Simulation summary

According to r²SCAN, monoclinic CdAg6Li in C2/m has a heat of formation of -0.08 eV per atom.
At the HSE level, rhombohedral MoZnO2 in R-3m shows a heat of formation of -1.16 eV per atom.
At the r2SCAN+rVV10 level, rhombohedral Mo3Te4 in R-3 shows a resistivity–mean free path product of 81.1 10⁻¹⁶ Ω m², a ρλ figure of merit along the optimum axis of 69.8 10⁻¹⁶ Ω m², a worst-axis ρλ product of 119.9 10⁻¹⁶ Ω m² and a spin polarization P of the electric current (P < 0 for minority spin) of 0.00 %.
According to r2SCAN+rVV10, the (211) surface of Zn5In2Te8 in I-4m2 (remark: perhaps lowered by a distortion) has an E_surf of 0.51 J m-2.
According to r2SCAN+rVV10, orthorhombic GaMgH5 in Pnma has a heat of formation of -0.06 eV per atom.
According to r2SCAN with spin-orbit coupling, by independent particles and with the shift to HSE06's gap, where absorption reaches 1 per μm, monoclinic TeSe2 in C2 (gap: HSE06, wavelength: 589, thickness: 500) has an optical absorption edge (taken at α = 1 μm⁻¹, SOC included) of 0.82 eV.
At the HSE06 with spin-orbit coupling level, zircon-type hafnium orthosilicate shows a HSE06 direct–fundamental gap difference including SOC of 0.39 eV and an Eg(HSE06) − Eg(HSE06+SOC) of 0.00 eV.
According to r2SCAN+rVV10, orthorhombic PtZr2Si2 in Immm has a rigidity modulus of 107 GPa and an elastic modulus of 267 GPa.
According to r2SCAN+U, chromium orthovanadate-III has a phonon mean free path at 50% cumulative lattice thermal conductivity at 300 K (BTE, r2SCAN+U) of 76.6 nm, a four-phonon scattering fraction for heat-carrying modes at 300 K from the Boltzmann transport equation with r2SCAN+U of 3.2 % and a fraction of bulk lattice thermal conductivity retained at a grain size of 50 nm (300 K, r2SCAN+U) of 42 %.
According to r2SCANh, tetragonal lead titanium oxide has a heat of formation of -2.55 eV per atom. Experiment gives it a formation enthalpy of -1198.7 kJ/mol, or -2.4847 eV/atom (macedonite, 298.15 K).
According to r²SCAN, cubic ReV3 in Fm-3m (remark: the magnetic order is undecided) has a magnetic moment per atom of 0.05 μ_B/atom.
At the r²SCAN level, the (111) surface plane of cubic PbNi6La12 in Im-3 (spin polarization neglected) shows an E_surf of 0.82 J m-2.
At the r2SCAN+D4 level, orthorhombic NbSe5 in Cmcm shows a lowest plasma energy ħω_p over all polarisations of 0.76 eV, a ratio of the two largest principal plasma energies (smaller/larger) of 0.87, a solar absorptivity of a planar surface of 57 %, a plasmonic figure of merit −ε′/ε″ at 633 nm of 0.00, a R at 633 nm of 42 % and a polarization contrast in reflectance at 633 nm of 27 points.
At the r2SCAN+rVV10, with independent particles level, pilsenite (Bi4Te3) in R-3m shows a k (film, λ = 248 nm) of 1.85 and a 248 nm refractive index (RI) of the film of 0.70.
According to HSE06 with independent particles, at long wavelengths, Tl3NbSe4 in I-43m has a zero-frequency IPA birefringence from the HSE06 band structure of 0.000 and a HSE06 independent-particle refractive index in the long-wavelength limit of 2.80.
According to r2SCAN+rVV10, orthorhombic Be2CdSe3 in Fdd2 has a phonon thermal conductivity κph in the direction where it is highest, from the Boltzmann equation with r2SCAN at 300 K of 6.89 W/mK.
At the the Bethe-Salpeter equation (on r2SCAN's bands, from G0W0's gap) level, Sr3Lu4O9 in R32 shows a computed lowest dipole-allowed excitonic transition energy (using the G_0W_0 gap) of 4.78 eV.
At the r²SCAN level, CaYCo4 in F-43m shows a computed energy band gap of 0.00 eV.
According to r²SCAN, the (331) surface plane of cubic AlMnRu2 in Fm-3m has an E_surf of 2.96 J m-2.
At the HSE level, rhombohedral KRuF6 (potassium hexafluororuthenate(V)) in R-3m (remark: with a line 70% as strong at 269 cm⁻¹) shows a frequency of the highest-intensity Raman-active mode at the HSE06 level of 675 cm-1.
According to r2SCAN+U, monoclinic VMn2O5 in C2/m has a heat of formation of -2.21 eV per atom.
At the HSE06, with r2SCAN's spin-orbit correction level, triclinic Ag3KTeSe in P-1 (wavelength: 780, thickness: 2000, diameter: 20, bias: 3, gap: HSE06, bands: semilocal) shows a computed photodiode band gap of 0.75 eV.
At the r2SCAN+rVV10 level, tetragonal PrAsSe in P4/nmm shows a V/N of 24.4 Å3/atom.
According to PBEsol, with HSE06's band energies, BaHfN2 in P4/nmm has an acoustic phonon contribution to electron resistivity (to the nearest 5%) of 5 %, an electron momentum relaxation time of 14 fs, a μe (best axis, full e–ph matrix elements) of 120 cm²/Vs, an absolute value of the Seebeck coefficient S at n = 10¹⁸ cm⁻³ (n-type, same model) of 420 μV/K, an electron density-of-states effective mass (HSE06) of 0.93 mₑ and an electron mobility perpendicular to the c axis in a tetragonal, trigonal or hexagonal crystal of 120 cm²/Vs.